Simulation summary

compound & system & method & remark & A_iso(¹⁷⁷Hf) [MHz] & ¹⁷⁷Hf dipolar HFC A_dip (A∥ = A_iso + 2A_dip) [MHz] \\
\hline
monoclinic HfO2 & Ba-Li pair (Ba_Hf–Li_i), charge 0, spin 1/2, about C1 symmetry, nucleus: Hf with 7 O at 2.02 to 2.22 Å, 2.17 Å from the atom with the most spin & HSE06 hybrid DFT & this charge is never the stable one; the isotropic part lacks core polarization & -10.9 & -0.59 \\